First-principles data

At the WC level, ZrTe2 [P-3m1] (on the lattice of RhTe2) shows a calculated bandgap of 0.00 eV.